Task: estimate the PBEsol result for grain boundary diffusion of Ti along the Σ7 (321)[-111] symmetric tilt boundary in fcc Rh (remark: the same calculation in r2SCAN missed its lab check).
Answer: excess energy of Ti on a substitutional site over the most favorable Ti configuration there 0.00 eV, ΔE(Ti_Rh–V_Rh) vs. the lowest-energy Ti configuration there 1.01 eV and Ti interstitial(cy) energy relative to the Ti ground-state configuration there 1.68 eV

Q: What does PBEsol give for intragranular diffusion of Ti in bulk Cu (remark: the same calculation in r2SCAN missed its lab check)?
A: The excess energy of Ti on a substitutional site over the most favorable Ti configuration there is 0.00 eV and the ΔE(Ti_Cu–V_Cu) vs. the lowest-energy Ti configuration there is 1.23 eV.

Q: What does r2SCAN give for interfacial diffusion of Ti along the N-terminated Ir(111)–TiN(111) coincidence boundary (periodic interface cell with 16:13 surface cells, 13.9° between the lattices, TiN strain 0.8% × 0.8%) (remark: this method missed its lab check; an idealized interface)?
A: The excess energy of Ti on a substitutional site over the most favorable Ti configuration there is 0.69 eV and the Ti interstitial(cy) energy relative to the Ti ground-state configuration there is 0.00 eV.

Q: What does r2SCAN give for Ti interface diffusion at the Cu(111) ∥ Ru(0001) CSL interface (heterointerface cell of 13:12 surface cells at 16.1°, Ru lattice strained to fit by -2.7% and -2.7%) (remark: this method missed its lab check; an idealized interface)?
A: The excess energy of Ti on a substitutional site over the most favorable Ti configuration there is 0.00 eV and the ΔE(Ti_Cu–V_Cu) vs. the lowest-energy Ti configuration there is 0.76 eV.